When a neutral Ga-on-S antisite in rhombohedral Ga2SeS in R-3m, no. 166 (32-atom cell, from the pure elements) is calculated with r²SCAN (remark: doubtful: it includes the strain energy of another functional's geometry), the formation energy E_f is 3.5 eV.

When a neutral Zr vacancy defect in trigonal Hf3Zr3PdSb2 in P31m, no. 157 (27-atom cell, from the pure elements) is calculated with HSE06 (remark: doubtful: it includes the strain energy of another functional's geometry), the formation energy E_f is 3.3 eV.

We ran GAM on a neutral W self-interstitial in hexagonal ZrWN2 in P-6m2, no. 187 (32-atom cell, from the pure elements) (remark: doubtful: it includes the strain energy of another functional's geometry) and found that its formation energy E_f is 3.9 eV.

We ran OFR2 on a neutral S vacancy defect (site 3 of 5) in monoclinic CdHg3ZnS5 in Cm, no. 8 (30-atom cell, from the pure elements) (remark: doubtful: it includes the strain energy of another functional's geometry) and found that its formation energy E_f is 1.4 eV.

When a neutral Ga-on-Sb antisite (site 2 of 3) in monoclinic Ga4AlAs2Sb3 in Cm, no. 8 (30-atom cell, from the pure elements) is calculated with PBEsol, the formation energy E_f is 1.2 eV.

We ran PBEsol on a neutral Si self-interstitial in hexagonal Hf4SiN3 in P63/mmc, no. 194 (48-atom cell, from the pure elements) (remark: doubtful) and found that its formation energy E_f is 1.1 eV.

We ran HSE06 on a neutral La vacancy defect (next to 2 As, 1 Ge and 3 Te) in triclinic La6Ge2AsTe3 in P-1, no. 2 (36-atom cell, from the pure elements) (remark: doubtful: it includes the strain energy of another functional's geometry) and found that its formation energy E_f is 4.3 eV.

When a neutral Si vacancy defect (8-fold site) in monoclinic TiCo6Si5 in P2/m, no. 10 (48-atom cell, from the pure elements) is calculated with HSE06 (remark: doubtful: it includes the strain energy of another functional's geometry), the formation energy E_f is 0.6 eV.

We ran PET-OMat-S (machine-learned potential) on a neutral Sb interstitial in In4AsSb3 in Pm (32-atom cell, from the pure elements) and found that its formation energy E_f is 1.9 eV.

When a neutral Si vacancy defect (next to 2 C) in orthorhombic Si4C3Ge in Amm2, no. 38 (32-atom cell, from the pure elements) is calculated with vdW-DF-cx (remark: doubtful: it includes the strain energy of another functional's geometry), the formation energy E_f is -0.1 eV.

We ran r²SCAN on a neutral Ru-on-Al antisite (11-fold site) in tetragonal TiRuAl5 in P4/mmm, no. 123 (28-atom cell, from the pure elements) and found that its formation energy E_f is 0.7 eV.

We ran PBEsol on a neutral C-on-N antisite (next to 4 Ta) in Ta3NbC2N2 in P3m1 (32-atom cell, from the pure elements) and found that its formation energy E_f is 1.8 eV.

We ran rVV10 on a neutral Mo vacancy defect (site 3 of 3) in monoclinic TiMo3S6Se2 in Pm, no. 6 (24-atom cell, from the pure elements) (remark: doubtful: the cell, or its vacuum, may be too small for this result) and found that its formation energy E_f is 5.3 eV.

We ran r²SCAN on a neutral Sc self-interstitial in tetragonal Sc4BiSb2 in I-42d, no. 122 (28-atom cell, from the pure elements) and found that its formation energy E_f is 2.8 eV.

We ran r²SCAN on a neutral Ir-on-Sc antisite (next to 4 Ir, 4 Pd and 6 Sc) in tetragonal Sc4IrPd3 in P4/mmm, no. 123 (32-atom cell, from the pure elements) (remark: doubtful) and found that its formation energy E_f is 2.4 eV.

When a neutral N interstitial in hexagonal Mg14GaSn in P-6m2, no. 187 (32-atom cell, from the pure elements) is calculated with r²SCAN, the formation energy E_f is -1.7 eV.

When a neutral Cr interstitial in MnCr2GeSe6 in R3 (30-atom cell, from the pure elements) is calculated with PBEsol, the formation energy E_f is 0.0 eV.

When a neutral Bi vacancy (site 2 of 2) in Y5SbBi4 in Immm (30-atom cell, from the pure elements) is calculated with PBEsol, the formation energy E_f is 2.9 eV.

We ran r²SCAN on a neutral O vacancy (next to 1 Nb) in NbVO5 in P4/nmm (28-atom cell, from the pure elements) and found that its formation energy E_f is 4.6 eV.

When a neutral As self-interstitial in rhombohedral CuGeAsTe in R3m, no. 160 (28-atom cell, from the pure elements) is calculated with rev-vdW-DF2 (remark: doubtful: it includes the strain energy of another functional's geometry), the formation energy E_f is 1.8 eV.

When a neutral W vacancy defect in tetragonal Nb6WZn in I4/mmm, no. 139 (32-atom cell, from the pure elements) is calculated with vdW-DF (remark: doubtful: it includes the strain energy of another functional's geometry), the formation energy E_f is 1.8 eV.

We ran PBEsol on a neutral Zr vacancy (site 3 of 4) in CaPb3Zr4O12 in P1 (40-atom cell, from the pure elements) and found that its formation energy E_f is 12.4 eV.

When a neutral P vacancy defect (site 3 of 5) in trigonal In7GaP5As3 in P3m1, no. 156 (48-atom cell, from the pure elements) is calculated with r²SCAN, the formation energy E_f is 2.9 eV.

When a neutral S vacancy defect (site 3 of 10) in monoclinic Hf2ZrSn2S10 in Cm, no. 8 (30-atom cell, from the pure elements) is calculated with HSE06+D3(BJ) (remark: doubtful: it includes the strain energy of another functional's geometry), the formation energy E_f is 3.1 eV.